{"formula": "CdGaAlTeS3", "sg": "P1", "xc": "r2SCAN", "r2SCAN band gap without spin-orbit coupling [eV]": 2.58}